First-principles data

ordered In₀.₅Al₀.₅P (#115), Ru_In
functional: r2SCAN with HSE06 band edges
remark: less sure for a partly filled d or f shell; a charge may not be stable
double acceptor level (-/2-) above Ev: 2.11 eV
double acceptor level (-/2-) below Ec: 0.16 eV

Si₂CN₄ (#41), Cr_C
functional: DD-RSH-CAM
remark: less sure for a partly filled d or f shell; the carriers may be the host's own; a charge may not be stable; this method missed its lab check
transition level (2-/4-) above Ev: 6.68 eV
transition level (2-/4-) below Ec: 0.78 eV

cubic SrTiO₃, vanadium at the Sr position
functional: r2SCAN with HSE06 band edges
remark: less sure for a partly filled d or f shell; a charge may not be stable; the host's gap is unsure; this method missed its lab check
triple donor level (3+/2+) above Ev: 1.76 eV
triple donor level (3+/2+) below Ec: 1.57 eV
double donor level (2+/+) above Ev: 1.95 eV
double donor level (2+/+) below Ec: 1.38 eV

HfZrO4 (Pc), N on O's site next to Ti on Hf's site, an ordered alloy, in its lowest form at each charge
functional: r2SCAN
remark: its two charges lie on unlike sites or axes; not checked against measurements
transition level (+/-) above Ev: 1.29 eV
shift per unit pressure of the (+1/-1) defect level measured from the valence band edge, ET − EV: -1 meV/GPa
pressure coefficient of the (+1/-1) transition level relative to the conduction band, as depth below the CBM: 14 meV/GPa

alpha-quartz SiO₂, Sn_Si-F_O, M_tot = 1 μ_B at q = 0, M_tot = 0 μ_B at q = -1, metastable state at q = 0
functional: HSE06
remark: it has rearranged away from the named sites
acceptor level (0/-) above Ev: 4.25 eV
acceptor level (0/-) below Ec: 3.58 eV

Zn4SeS3 (P-43m), P on S's site, an ordered alloy
functional: DD-RSH-CAM
remark: a charge may not be stable; this method missed its lab check
triple donor level (3+/2+) above Ev: 0.12 eV
triple donor level (3+/2+) below Ec: 3.59 eV

α-quartz GeO₂ (#152), Y_Ge-F_O, ground-state configuration in each charge state
functional: r2SCAN
remark: not checked against measurements
transition level (0/2-) above Ev: 4.14 eV
shift per unit pressure of the (0/-2) defect level measured from the valence band edge, ET − EV: 17 meV/GPa
pressure coefficient of the (0/-2) transition level relative to the conduction band, as depth below the CBM: 25 meV/GPa

4H-SiC, Oᵢ-V_Si, h configuration on the Si sublattice, M(q = +1) = 1 μ_B, M(q = 0) = 0 μ_B
functional: HSE06
remark: the same atoms are lower as another defect; the spin is unsure; may be a broken-symmetry spin state
donor level (+/0) above Ev: 0.70 eV
donor level (+/0) below Ec: 2.44 eV

ordered Mg₀.₇₅Cd₀.₂₅Te (#215), Pb_Mg, atomically ordered alloy
functional: r2SCAN+rVV10 with HSE06 band edges
remark: spin-orbit coupling matters here, and is left out; the host's gap may be too narrow
donor level (+/0) above Ev: 0.88 eV
donor level (+/0) below Ec: 1.87 eV

C (#227), Hᵢ-Sn_C, N↑ − N↓ equivalent to 0 μB at q = +1 and 1 μB at q = 0
functional: DD-r2SCAN
remark: the pair isn't bound at some charges
donor level (+/0) above Ev: 2.78 eV
donor level (+/0) below Ec: 2.81 eV

cubic BAs (F-43m), Zn on B's site, in its lowest form at each charge
functional: HSE06
remark: not checked against measurements
acceptor level (0/-) above Ev: 0.04 eV
shift per unit pressure of the (0/-1) defect level measured from the valence band edge, ET − EV: -1 meV/GPa
pressure coefficient of the (0/-1) transition level relative to the conduction band, as depth below the CBM: -6 meV/GPa

InGaZnO4 (P2/m), W on In's site next to a vacancy of Ga, with its cations ordered, on the In site with 6 O neighbours at a mean 2.19 Å, net spin 2 μB at charge +2 and 1 μB at charge +1
functional: DD-r2SCAN
double donor level (2+/+) above Ev: 1.35 eV
double donor level (2+/+) below Ec: 2.74 eV

Ge4Se3S (P-1), Gd on Ge's site, an ordered alloy, on the 2i site with 1 S + 2 Se neighbours at a mean 2.53 Å
functional: DD-RSH-CAM + a hydrogenic model with r2SCAN's band mass
remark: this method missed its lab check; 4f levels left out
donor level (+/0) above Ev: 1.40 eV
donor level (+/0) below Ec: 0.01 eV

ordered PbZr₀.₅Ti₀.₅O₃ (#160), Coᵢ
functional: r2SCAN with HSE06 band edges
remark: a lower state may be missing; less sure for a partly filled d or f shell; the host's gap is unsure
transition level (5+/3+) above Ev: 0.57 eV
transition level (5+/3+) below Ec: 3.31 eV
triple donor level (3+/2+) above Ev: 1.39 eV
triple donor level (3+/2+) below Ec: 2.49 eV
double donor level (2+/+) above Ev: 2.38 eV
double donor level (2+/+) below Ec: 1.50 eV

ordered GeSe₀.₂₅S₀.₇₅ (#2), Taᵢ, atomically ordered alloy
functional: HSE06
remark: a lower state may be missing; spin-orbit coupling matters here, and is left out; less sure for a partly filled d or f shell; this method missed its lab check
transition level (4+/3+) above Ev: 0.31 eV
transition level (4+/3+) below Ec: 1.32 eV
transition level (3+/0) above Ev: 0.88 eV
transition level (3+/0) below Ec: 0.75 eV
acceptor level (0/-) above Ev: 0.97 eV
acceptor level (0/-) below Ec: 0.67 eV

monoclinic HfO2 (P21/c), La on Hf's site next to interstitial Cu, net spin 1 μB at charge +1 and 0 μB at charge 0
functional: HISS
remark: this method missed its lab check
donor level (+/0) above Ev: 3.21 eV
donor level (+/0) below Ec: 3.37 eV

monoclinic As2Se3 (P21/c), Pd on As's site, on the 4e site with 3 Se neighbours at a mean 2.42 Å
functional: r2SCAN+rVV10 with HSE06 band edges
remark: less sure for a partly filled d or f shell
donor level (+/0) above Ev: 0.38 eV
donor level (+/0) below Ec: 1.62 eV
acceptor level (0/-) above Ev: 1.06 eV
acceptor level (0/-) below Ec: 0.93 eV
transition level (-/3-) above Ev: 1.69 eV
transition level (-/3-) below Ec: 0.31 eV

β-Ga2O3 (C2/m), Ti on Ga's site next to a vacancy of O, on the Ga site with 6 O neighbours at a mean 2.00 Å and the O site with 3 Ga neighbours at a mean 1.87 Å, net spin 1 μB at charge +2 and 0 μB at charge +1, in a metastable form at charge +2
functional: HSE06
remark: one charge is never the lowest (negative U); the pair isn't bound at some charges
double donor level (2+/+) above Ev: 1.65 eV
double donor level (2+/+) below Ec: 2.56 eV

tetragonal perovskite PbTiO₃, Pd_Ti
functional: DD-RSH-CAM
remark: less sure for a partly filled d or f shell
transition level (3-/4-) above Ev: 2.75 eV
transition level (3-/4-) below Ec: 1.11 eV

AlN, V_N-Zn_Al, N↑ − N↓ equivalent to 1 μB at q = -1 and 0 μB at q = -2
functional: HSE06
double acceptor level (-/2-) above Ev: 5.42 eV
double acceptor level (-/2-) below Ec: 0.17 eV

alpha-GeSe (#62), erbium replacing germanium
functional: r2SCAN+rVV10 with HSE06 band edges + a hydrogenic model with r2SCAN's band mass
remark: this method missed its lab check; 4f levels left out
donor level (+/0) above Ev: 1.35 eV
donor level (+/0) below Ec: 0.01 eV

zinc-blende GaAs (F-43m), As on Ga's site next to Be on Ga's site, in its lowest form at each charge
functional: HSE06
donor level (+/0) above Ev: 0.71 eV
shift per unit pressure of the (+1/0) defect level measured from the valence band edge, ET − EV: 15 meV/GPa
pressure coefficient of the (+1/0) transition level relative to the conduction band, as depth below the CBM: 102 meV/GPa

3R-MoS₂, Sc_Mo
functional: r2SCAN+rVV10 with HSE06 band edges + a hydrogenic model with r2SCAN's band mass
remark: less sure for a partly filled d or f shell; this method missed its lab check
acceptor level (0/-) above Ev: 0.08 eV
acceptor level (0/-) below Ec: 1.34 eV

cristobalite-like GeSe₂ (#122), C_Se
functional: HSE06
remark: a charge may not be stable; the host's gap may be too narrow
double donor level (2+/+) above Ev: 0.09 eV
double donor level (2+/+) below Ec: 2.36 eV

monoclinic ZrO₂ (#14), As_O, 4-fold Zr-coordinated O site, mean distance 2.21 Å, total magnetic moment 1 μB for q = +4 and 0 μB for q = +3
functional: HSE06
remark: it has rearranged away from the named sites; one charge is never the lowest (negative U)
transition level (4+/3+) above Ev: 1.66 eV
transition level (4+/3+) below Ec: 3.63 eV

α-Al2O3 (R-3c), Zn on Al's site next to a vacancy of Al, in its lowest form at each charge
functional: DD-r2SCAN
remark: the spin is unsure; not checked against measurements
double acceptor level (-/2-) above Ev: 2.89 eV
shift per unit pressure of the (-1/-2) defect level measured from the valence band edge, ET − EV: 6 meV/GPa
pressure coefficient of the (-1/-2) transition level relative to the conduction band, as depth below the CBM: 44 meV/GPa

ordered Mg₀.₅Zn₀.₅O (#26), Sn_Mg, atomically ordered alloy
functional: r2SCAN with HSE06 band edges
remark: a charge may not be stable; the host's gap may be too narrow
donor level (+/0) above Ev: 2.95 eV
donor level (+/0) below Ec: 0.91 eV

rutile TiO2 (P42/mnm), Ru on Ti's site, net spin 2 μB at charge 0 and 1 μB at charge -1
functional: r2SCAN
remark: depends on the cell's size; this method missed its lab check
acceptor level (0/-) above Ev: 1.56 eV
acceptor level (0/-) below Ec: 0.65 eV

GaAl7N8 (Cm), Sr on Ga's site, an ordered alloy
functional: HSE06
remark: a lower state may be missing; the host's gap may be too narrow; not checked against measurements
donor level (+/0) above Ev: 0.62 eV
donor level (+/0) below Ec: 4.60 eV
acceptor level (0/-) above Ev: 1.35 eV
acceptor level (0/-) below Ec: 3.88 eV

hexagonal BN, Li_B
functional: DD-RSH-CAM
donor level (+/0) above Ev: 1.22 eV
donor level (+/0) below Ec: 5.51 eV

Mo atom inserted into amorphous GeS₂, cell average, taking the minimum-energy configuration from each cell
functional: HSE06 on r2SCAN geometries
remark: not checked against measurements; a learned potential made the glass; the guest binds to a flaw of the glass in some cells
donor level (+/0) above Ev: 0.82 eV

HfSiO4 (I41/amd), Co on Hf's site, in its lowest form at each charge
functional: DD-r2SCAN
remark: not checked against measurements
acceptor level (0/-) above Ev: 1.62 eV
shift per unit pressure of the (0/-1) defect level measured from the valence band edge, ET − EV: -2 meV/GPa
pressure coefficient of the (0/-1) transition level relative to the conduction band, as depth below the CBM: 26 meV/GPa